First-principles data

HSE06 on r²SCAN geometries gives Se_N at the (0001) I1 stacking fault in InN in P63mc, #186 (charge +1) (remark: not checked against measurements) a dopant segregation energy at the site closest to the fault plane, taken from the side of the polar fault with the lower dopant energy, negative values meaning segregation is favored of -0.014 eV and a dopant segregation energy at the most favorable site near the fault, taken from the side of the polar fault with the lower dopant energy, negative values meaning segregation is favored of -0.046 eV.
rev-vdW-DF2 predicts that Al in place of one Si atom 0.3 Å below the Si-terminated C49-TiSi2(021) surface (axes a < c < b) (remark: the real surface would probably be partly covered by its own adatoms) has a Δz of Al from the topmost clean-surface atoms (positive outward) of -0.10 Å, an off-center displacement of Al of 0.19 Å, a shortest d(Al–Si) of 2.60 Å, a shortest d(Al–Ti) of 2.82 Å, a Bader charge of the aluminum atom of 0.45 e and a maximum host-atom displacement of 0.11 Å.
ωB97X-D3(BJ) predicts that the HfF4 + Si2H6 → HfHF3 + SiH3SiH2F TS (ligand exchange, gas phase) (singlet path) has an interatomic distance R(Hf-F) of the cleaving bond of 2.15 Å, a Hf-F Mayer bond order (breaking bond) of 0.40, an interatomic distance R(Si-H) of the cleaving bond of 1.72 Å, a Si-H Mayer bond order (breaking bond) of 0.48, a distance between the Hf and H atoms of the bond being made of 1.99 Å and a Mayer bond order of the incipient Hf···H bond of 0.43.
transition-state theory on optB88-vdW//r²SCAN+rVV10 predicts that the reaction HfCp(NMe2)3 → Hf(C5H5)(NMe2)2* + NMe2* (HfCp(NMe2)3 = (cyclopentadienyl)tris(dimethylamido)hafnium) at a full inhibitor layer of trimethoxy(phenyl)silane (bound by SiPh(OMe)3 → SiC9H13O3* + ½ H2; 1.3 per nm²) on clean (110) surface of tungsten (1.48 nm² cell, gas at 10 Pa) (remark: not checked against measurements; from a constrained structure, not a true saddle; the final products' energy is unknown; with estimated vibrations) has a log10 of the net rate per site in s⁻¹ at 150 °C, for this reaction in the absence of competing ones of -34.9, a log10 of the net rate per site in s⁻¹ at 250 °C, for this reaction in the absence of competing ones of -29.1 and a log10 of the net rate per site in s⁻¹ at 350 °C, for this reaction in the absence of competing ones of -25.5.